Task: estimate the LDA result for MgLi2SiSe4 (space group I-42m, #121).
Answer: average volume per atom 22 Å3/atom